{"formula": "LiAg3Si2O6", "sg": "C2/m", "xc": "r2SCAN+rVV10", "V/N [Å³/atom]": 10.3}